First-principles data

DFT-LDA predicts that LuAlO3 (P-6m2) has a calculated direct band gap of 2.493 eV.
rVV10 gives AlInSc2N4 (P2/m) a calculated direct band gap of 1.543 eV.
DD-PBE0 gives LiPF6 (Fm-3m) a calculated direct band gap of 15.33 eV.
DD-PBE0 gives SiNH6F (R3m) a calculated direct band gap of 9.102 eV.